Simulation summary

C<sub>7</sub>H<sub>8</sub>Cl<sub>3</sub>N<sub>4</sub>ORe (space group P-1) by r2SCAN+rVV10 -> elastic constant (C24) -1.6 GPa, elastic constant (C25) -1.1 GPa, elastic constant (C26) -2.6 GPa, elastic constant (C34) -0.6 GPa, elastic constant (C35) 2.3 GPa, elastic constant (C36) 2.9 GPa
Ir<sub>3</sub>W<sub>2</sub>V (space group Pmmm) by r2SCAN meta-GGA -> elastic constant (C11) 682 GPa, elastic constant (C12) 226 GPa, elastic constant (C13) 105 GPa, elastic constant (C22) 578 GPa, elastic constant (C23) 227 GPa, elastic constant (C33) 677 GPa
ZnIrGe<sub>2</sub> (space group Cmcm) by r2SCAN meta-GGA -> elastic constant (C11) 178 GPa, elastic constant (C12) 115 GPa, elastic constant (C13) 106 GPa, elastic constant (C22) 276 GPa, elastic constant (C23) 79.0 GPa, elastic constant (C33) 243 GPa
SnSr<sub>3</sub>Te<sub>4</sub> (space group P4/mmm) by r2SCAN+rVV10 -> elastic constant (C11) 69.8 GPa, elastic constant (C12) 36.9 GPa, elastic constant (C13) 9.7 GPa, elastic constant (C33) 94.6 GPa, elastic constant (C44) 13.8 GPa, elastic constant (C66) 44.1 GPa